Computed values

Compound & Symmetry & Case & Functional & Result & measured \\
\hline
V5Ge3 & P63/mcm & - & r²SCAN & shear modulus G 89 GPa; modulus of elasticity 216 GPa & - \\
orthorhombic NdNiSi$_{2}$ & Cmcm, #63 & - & isotropic Eliashberg theory in r2SCAN & superconducting critical temperature T$_{c}$ (isotropic Migdal–Eliashberg, r2SCAN, with any spin–orbit coupling correction) 0.3 K & - \\
rhombohedral ordered Hg$_{0.5}$Zn$_{0.5}$Te$_{0.5}$S$_{0.5}$ (01-18) surface & R3m, #160 & - & r2SCAN+rVV10 & surface energy 0.43 J m-2 & - \\
hexagonal ZnTiO$_{3}$ & - & - & PBE0 & high-frequency dielectric constant 4.74; frequency of the softest optical mode at the Brillouin-zone center 135 cm^-1; highest Γ-point phonon frequency including LO–TO splitting 789 cm^-1 & - \\
orthorhombic Mg$_{3}$MoN$_{4}$ & Pmn2$_{1}$, #31 & temperature: 300, grain: 20 & Boltzmann equation in PET-MAD, on a structure that the potential relaxed and DFT didn't & mean phonon thermal conductivity κ$_{ph}$ at 300 K and 20 nm grain size from the Boltzmann transport equation with a machine-learned interatomic potential 8.42 W/(m·K) & - \\
tetragonal Zr$_{3}$P (130) surface & P4$_{2}$/n, #86 & - & r²SCAN & workfunction 3.43 eV & - \\
AlSiCN & P3m1 & - & r²SCAN & cell volume per atom 10.3 Å³ per atom & - \\
tetragonal Sc$_{4}$Ga$_{2}$O & I4/mmm, #139 & - & r²SCAN & phonon mean free path at 50% cumulative lattice thermal conductivity at 300 K (BTE, r2SCAN) 20.7 nm; proportion of heat-carrying phonon scattering due to four-phonon interactions in an r2SCAN BTE calculation at 300 K 14.4 % & - \\
Ba4Zn3Ga & Pmm2 & - & r2SCAN+rVV10 & ω$_{p}$ (E ∥ a) 3.46 eV; ħω_p,b 2.09 eV; c-axis plasma energy ħω_p 1.23 eV; maximum directional plasma frequency ω$_{p}$,max 3.46 eV & - \\
Sc6FeAl2 & Fm-3m & - & r2SCAN, at 300 K with vibrations & V(300 K) from r2SCAN with phonon contributions 21.68 Å³ per atom & - \\
Nb4Cr2Si5 & Ibam & - & GGA-PBEsol & theoretical density 6.63 g/cm³; decomposition energy ΔE$_{d}$ (compound minus competing phases) 32 meV/atom; DOS at E$_{F}$ 0.80 per eV per atom & density = 6.41 g/cm³ (Si5V6 type, X-ray density, X-ray diffraction) \\
alpha-ZnAl$_{2}$S$_{4}$ (310) surface & - & - & r²SCAN & surface energy 0.71 J m-2 & - \\